Formula, Symmetry, System, Functional, Remark, Electron affinity [eV], measured
Cs2O (001), Pnnm, 6.3 Å slab, PBEsol, -, 1.47, Cs2O (R-3m): electron affinity 0.6 eV (n-type)
TiSnS4 (110), Imma, 5.0 Å slab, HSE06, -, 4.96, -
BN, -, "Sn(B) center in a sheet, substituted fraction x = 1/16", PBEsol, doubtful, 4.78, -
LaLuO3, P3m1, "(11-20) surface, 7.5 Å film", PBE, -, 1.37, -
orthorhombic ZnGeN2, Pna21, "(100) surface, 13.5 Å film", LDA, -, 4.62, -
AlBN2 (11-20), R3m, 8.5 Å slab, PBEsol, -, 2.66, -
Si, C2/m, "(110) surface, 6.5 Å film, hydrogen-capped", HSE06@PBE, -, 2.79, -
SrCl2, Pnnm, "(100) surface, 9.9 Å film", r2SCAN+D3(BJ)-ATM, -, 1.99, -
LiBiSeTe (100), Pmn21, 6.7 Å slab, HSE06@PBE, -, 4.10, -
Ga3PAs2 (100), Imm2, 7.9 Å slab, PBEsol, -, 4.11, -
Cd2AsCl (11-20), R3m, 6.6 Å slab, PBE+D3(BJ), -, 3.99, -
ordered HgSe0.5Te0.5 (11-20), R3m, 4.6 Å slab, r2SCAN, -, 3.92, -
HfPtS2Se2, Pm, "freestanding sheet, N = 2 layers", LDA+SOC, doubtful, 5.05, -
CdGePAs (11-20), R3m, 8.1 Å slab, r2SCAN, -, 4.65, -
CsGaS2-mC16 (001), -, 16.6 Å slab, PBE+D3(BJ), -, 2.58, -
SiO2, -, "(100)-oriented film, approximately 10 Å thick", HSE06@PBE, -, 3.40, -